Simulation summary

At the r²SCAN+rVV10 level, boron interstitial embedded in the layer of an unsupported 2H-WSe2 monolayer shows a thermodynamically stable charge state with the Fermi level at mid-gap of 0.00 e.

According to rev-vdW-DF2, an adatom of Au on free-standing monolayer 2H-MoS2 has a thermodynamically stable charge state with the Fermi level at mid-gap of 0.00 e.

According to HSE06, Ta_W+V_S defect complex in free-standing 2H-WS2 single layer has a thermodynamically stable charge state with the Fermi level at mid-gap of -1 e, a stable charge state, max. of 0.00 e and a lower limit of the stable charge-state range of -1 e.